Simulation summary

We ran B2GP-PLYP-D3(BJ)//ωB97X-D3(BJ) on the gas-phase dissociative electron attachment e⁻ + Pt(OH)(dmap) → Pt(OH) + dmap⁻ (dmap: 1-dimethylamino-2-propoxo) (remark: not checked against measurements) and found that its Eth (thermochemical, 0 K) is 2.50 eV.

We ran r²SCAN-D4//ωB97X-D3(BJ) on the gas-phase dissociative ionization e⁻ + Re(NMe2) → Re + NMe2⁺ (rearranged) + 2 e⁻ (remark: not checked against measurements) and found that its Eth (thermochemical, 0 K) is 8.39 eV.

When the gas-phase dissociative electron attachment e⁻ + S(OH)(OtBu) → S(OH)⁻ + OtBu is calculated with r²SCAN-D4//ωB97X-D3(BJ) (remark: not checked against measurements), the Eth (thermochemical, 0 K) is 1.17 eV.

When the gas-phase dissociative electron attachment e⁻ + CoFCl(tmeda) → CoF(tmeda)⁻ (as loosely held pieces) + Cl (tmeda: tetramethylethylenediamine) is calculated with PBE0-D3(BJ)//ωB97X-D3(BJ) (remark: not checked against measurements), the Eth (thermochemical, 0 K) is 4.77 eV.

We ran PBE0-D3(BJ)//ωB97X-D3(BJ) on the gas-phase dissociative ionization e⁻ + TiCl3(hmds) → TiCl3 + hmds⁺ (rearranged) + 2 e⁻ (hmds: bis(trimethylsilyl)amido) (remark: not checked against measurements) and found that its Eth (thermochemical, 0 K) is 9.29 eV.

When the gas-phase dissociative ionization e⁻ + InMe(NEt2) → In(NEt2)⁺ + CH3 + 2 e⁻ is calculated with CCSD(T)//ωB97X-D3(BJ) (remark: not checked against measurements), the Eth (thermochemical, 0 K) is 7.58 eV.

We ran PBE0-D3(BJ)//ωB97X-D3(BJ) on the gas-phase dissociative ionization e⁻ + Mg(EtCp)F → MgF + EtCp⁺ + 2 e⁻ (remark: not checked against measurements; a ground state's spin is unsure) and found that its Eth (thermochemical, 0 K) is 11.15 eV.

We ran CCSD(T)//ωB97X-D3(BJ) on the gas-phase ion-pair formation e⁻ + SbCl2(NHtBu) → SbCl2⁻ + NHtBu⁺ (rearranged) + e⁻ (remark: not checked against measurements; a ground state's spin is unsure) and found that its Eth (thermochemical, 0 K) is 5.91 eV.

We ran r²SCAN-D4//ωB97X-D3(BJ) on the gas-phase dissociative electron attachment e⁻ + Mg(OH)(dmap) → Mg(dmap)⁻ + OH (dmap: 1-dimethylamino-2-propoxo) (remark: not checked against measurements) and found that its Eth (thermochemical, 0 K) is 4.16 eV.

When the gas-phase dissociative electron attachment e⁻ + BH(tBu)2 → B(tBu)2⁻ + H is calculated with B2GP-PLYP-D3(BJ)//ωB97X-D3(BJ) (remark: not checked against measurements; a ground state's spin is unsure), the Eth (thermochemical, 0 K) is 4.34 eV.

When the gas-phase dissociative ionization e⁻ + Y(NEtMe)2(OH) → Y(NEtMe)(OH) + NEtMe⁺ (rearranged) + 2 e⁻ is calculated with B2GP-PLYP-D3(BJ)//ωB97X-D3(BJ) (remark: not checked against measurements), the Eth (thermochemical, 0 K) is 8.71 eV.

We ran r²SCAN-D4//ωB97X-D3(BJ) on the gas-phase dissociative ionization e⁻ + Mn(SiH3)(CO)5 → Mn(CO)5 + SiH3⁺ + 2 e⁻ (remark: not checked against measurements) and found that its Eth (thermochemical, 0 K) is 10.82 eV.

We ran CCSD(T)//ωB97X-D3(BJ) on the gas-phase dissociative ionization e⁻ + ZnMe2(SMe2) → ZnMe2 + Me2S⁺ + 2 e⁻ (remark: not checked against measurements) and found that its Eth (thermochemical, 0 K) is 8.91 eV.

When the gas-phase dissociative ionization e⁻ + MnCp(CO)(OH2) → Mn(CO)(OH2)⁺ + Cp + 2 e⁻ is calculated with ωB97M-V//ωB97X-D3(BJ) (remark: not checked against measurements; a ground state's spin is unsure), the Eth (thermochemical, 0 K) is 8.87 eV.

We ran CCSD(T)//ωB97X-D3(BJ) on the gas-phase dissociative ionization e⁻ + Ga(SiMe3)Cl2 → Ga(SiMe3)Cl + Cl⁺ + 2 e⁻ (remark: not checked against measurements) and found that its Eth (thermochemical, 0 K) is 17.25 eV.

We ran ωB97M-V//ωB97X-D3(BJ) on the gas-phase dissociative electron attachment e⁻ + CoCp(CO)(CNMe) → Co(CO)(CNMe) + Cp⁻ (CNMe: methyl isocyanide) (remark: not checked against measurements) and found that its Eth (thermochemical, 0 K) is 1.37 eV.